Computed values

We ran B3LYP-D4/C-PCM with 12 explicit outer waters on aqueous [VO2(OH)2]⁻ (tetrahedral, singlet) and found that its mean V–oxo bond distance is 1.643 Å, its d$_{avg}$(V–OH) is 1.804 Å, its mean number of solute–H···OH₂ hydrogen bonds to the outer waters is 2 and its average number of solute–outer water hydrogen bonds with the solute as acceptor is 6.3.